WInO (space group P-3); r²SCAN; ΔH_f: -0.97 eV/atom
TiK2O2Te (space group Cmcm); r2SCAN+rVV10; ΔH_f: -2.21 eV/atom
Pd4Nb3C3 (space group P4/nmm); r²SCAN; ΔH_f: -0.36 eV/atom
Mo3MnIr12 (space group P-6m2); r²SCAN; ΔH_f: -0.33 eV/atom
Zn3MoO6 (space group P31m); r²SCAN; ΔH_f: -1.70 eV/atom
Zn2Sr2SiN4 (space group Ccce); r²SCAN; ΔH_f: -0.78 eV/atom
calcite-type AlBO3 (space group R-3c); r²SCAN; ΔH_f: -2.96 eV/atom
In2NiCaO5 (space group Pbam); r2SCAN+U; ΔH_f: -2.07 eV/atom
Fe3GaO6 (space group Pna21); HSE06; ΔH_f: -1.78 eV/atom
AlScSe3 (space group Pnma), no spin; r2SCAN+rVV10; ΔH_f: -1.45 eV/atom
Mg2Gd2O5 (space group R-3m); r²SCAN; ΔH_f: -3.17 eV/atom
Sc3AlCrN5 (space group P3m1); r²SCAN; ΔH_f: -1.77 eV/atom
TiWMn2 (space group Fm-3m); r²SCAN; ΔH_f: -0.08 eV/atom
CoWO6C (space group Pc); r2SCAN+U+rVV10; ΔH_f: -1.77 eV/atom
Ga4BaC5 (space group P-42m); r2SCAN+rVV10; ΔH_f: 0.66 eV/atom
NiNbLa6 (space group Pmma); r²SCAN; ΔH_f: 0.08 eV/atom
PbZr3C2 MAX phase, no spin; r²SCAN; ΔH_f: -0.90 eV/atom
MnCoNaRbSe3 (space group P21/c); r²SCAN; ΔH_f: -0.96 eV/atom
Mg3SiPN5 (space group P21); r2SCAN+rVV10; ΔH_f: -1.24 eV/atom
ZnY2SrO5 (space group Pna21); r2SCAN+rVV10; ΔH_f: -3.21 eV/atom
AuMg2F6 (space group P42/mnm); r²SCAN; ΔH_f: -2.79 eV/atom
Ta2HfO7 (space group Pna21); r2SCAN+rVV10; ΔH_f: -3.29 eV/atom
Ag4RuO5 (space group P-1); r²SCAN; ΔH_f: -0.44 eV/atom
NbSn7S12 (space group Pm); r²SCAN; ΔH_f: -0.57 eV/atom